First-principles data

an extra Rh atom in hydrogenated amorphous silicon nitride (SiN:H) with 20% H (charge 0, mean over cells) was studied in DD-PBE0 on r2SCAN geometries (remark: not checked against measurements; the glass is a bond-switching model; the guest binds to a flaw of the glass in some cells), where its activation barrier for moving 10 Å from the ground-state site equals 2.28 eV.
Within r2SCAN+rVV10, single In atom on free-standing monolayer 1H-MoS2 with a single Mo vacancy (at the transition state for passing through) is found to have an absolute out-of-plane displacement from the sheet mid-plane of 2.96 angstrom, a Bader effective charge of In, positive for electron loss of 0.83 e, a Hirshfeld spin moment of In of 0.11 μB, a total magnetic moment of 1 μB, a nearest-neighbour In–S distance of 2.57 angstrom and a sheet deformation energy of 0.59 eV.
Within r2SCAN+rVV10, wurtzite-type AlN with gallium substituted on 12.5% and lanthanum on 12.5% of the cation sites (stress-free, one quasi-random Al36Ga6La6N48 cell) is found to have a c-axis longitudinal speed of sound under open-circuit conditions of 8.71 km s⁻¹.
the gas-phase ion-pair formation e⁻ + SiCl3(dmae) → SiCl3⁻ + dmae⁺ (rearranged) + e⁻ (dmae: 2-dimethylaminoethoxo) was studied in PBE0-D3(BJ)//ωB97X-D3(BJ) (remark: not checked against measurements), where its 0 K thermochemical threshold energy equals 6.96 eV.
a peroxide-type STH defect (q = +2) in a-InGaZnO (In/Ga/Zn = 1/4/1) (on atoms within a few Å of an O site at the top of the valence band, originally bonded to Ga at 1.84 Å, Zn at 2.04 Å, Ga at 2.18 Å, In at 2.27 Å) was studied in HSE (remark: a learned potential made the glass; not checked against measurements, and a related check on crystals missed; a single hole may be bound too weakly; one site in one model; includes a lasting rearrangement of the glass), where its defect correlation energy U_eff equals -0.27 eV.
polar orthorhombic (Pca21) ZrO2 with Mg on 3.12% of the cation sites and compensating vacancies on 1.56% of the O sites ((111) film at -1% biaxial strain, one quasi-random Zr31MgO63 cell, uniform polarization reversal with oxygen crossing the cation planes, through Pbcm) was studied in GGA-PBEsol (remark: not checked against measurements), where its activation barrier for ferroelectric switching equals 125.2 meV per formula unit, its energy of the switched state referenced to the as-built state, dopants staying on the same sites equals 0.2 meV per formula unit and its Psp (half the switching charge along c) equals 64.5 μC/cm².
Within HSE06 on r2SCAN geometries, F-43m 3C-SiC with Sb impurities filling 3.7% of the C sites (N_Sb = 1.8×10²¹ cm⁻³) (periodic array of neutral dopants, at the undoped r2SCAN lattice, no spin-orbit coupling) (remark: this method missed its lab check) is found to have a rigid-band conductivity effective mass of the pure host at the same free-electron density of 0.371 m0 and an unscreened plasma energy of the undoped host in the rigid-band approximation at the same electron concentration of 2.58 eV.
Within optB88-vdW//rev-vdW-DF2, CH2NH on Si-terminated tetragonal WSi2(112) (remark: the same calculation in rev-vdW-DF2 missed its lab check on binding energies) is found to have a harmonic free energy of adsorption at 10 Pa and 200 °C of -0.50 eV, a harmonic free energy of adsorption at 10 Pa and 300 °C of -0.24 eV and a harmonic free energy of adsorption at 10 Pa and 400 °C of 0.03 eV.
Within LAK + defect scattering theory, lanthanum on a lattice site in W in Im-3m (remark: spin-orbit coupling would change it) is found to have a Δρ0/c in the dilute limit of 10.3 μΩ cm per at.%.
CuCp adsorbed on Cu(111) was studied in RPBE//rev-vdW-DF2 (remark: the same calculation in rev-vdW-DF2 missed its lab check), where its formation energy relative to Cu(s), CH4(g) and H2(g) equals 6.90 eV.
Within optB88-vdW//rev-vdW-DF2, the SiH4* + Cl* reaction yielding SiH3* + HCl* on the Si-terminated (021) face of TiSi2 in the C49 structure (axis convention a < c < b) (remark: the same calculation in rev-vdW-DF2 missed its lab check; DFT didn't follow the whole path) is found to have a barrier height from the separately adsorbed reactants of 1.08 eV.
zinc blende AlN with Hf on 18.8% of the cation sites and compensating vacancies on 6.25% of the cation sites (stress-free, one quasi-random Al36Hf9N48 cell) was studied in LDA (remark: not checked against measurements), where its energy difference from the wurtzite phase, E − E_wurtzite equals 90.7 meV per formula unit.
Within harmonic free energies on RPBE//rev-vdW-DF2, CO/HfN(100), Hf/N-terminated surface (1.03 nm² cell) (remark: not checked against measurements; rough, and ignores reactions) is found to have a coverage in equilibrium with 10 Pa of CO at 200 °C of 0.0 per nm², a coverage in equilibrium with 10 Pa of CO at 300 °C of 0.0 per nm² and a coverage in equilibrium with 10 Pa of CO at 400 °C of 0.0 per nm².
Within ωB97M-V//ωB97X-D3(BJ), the gas-phase DEA pathway from InF2(NH2) to the fragment anion NH2⁻ and its neutral counterpart InF2 (remark: not checked against measurements) is found to have a 0 K thermochemical threshold energy of 2.23 eV.
The reaction Cl* + H* → HCl(g) (recombinative desorption) at neighbouring atoms of two dimers in one row (Si-Cl and Si-H) on otherwise clean Si(001)-2×1, with one As atom just under the site (2.36 nm² cell) was studied in r2SCAN+rVV10 (remark: not checked against measurements), where its net reaction energy to the desorbed, separated products equals 2.92 eV.
A titanium-on-aluminum antisite in TiAl3 in I4/mmm (the 4d Al site, D022 structure) was studied in r²SCAN, where its defect relaxation volume (256-site supercell) equals 3.9 Å3, its shortest defect–Al distance equals 2.73 angstrom and its Bader charge on the Ti point-defect atom equals 0.82 e.